Formula & Space group & Case & Theory & Remark & Result \\
\hline
B2 TiCo & Pm$\bar{3}$m & bismuth dopant on a cobalt site, 1 in 16 & PET-OMat-S (machine-learned potential) & - & substitution energy 2.4 eV \\
Au$_{2}$Zn$_{3}$ (0001) surface & P$\bar{3}$m1 & 10.6 Å film & GAM & doubtful: it includes the strain energy of another functional's geometry & surface energy 0.6 J/m² \\
SrZnGa & P6$_{3}$/mmc & - & r2SCAN & - & lattice constant a 4.440 Å; lattice constant c 8.872 Å; density 4.883 g/cm³; mean distance to the nearest neighbour 2.839 Å; shortest distance between two atoms 2.564 Å \\
ScAu2Zn & Fm-3m & (110) surface, 9.2 Å film & HISS & - & calculated band gap 0.0 eV \\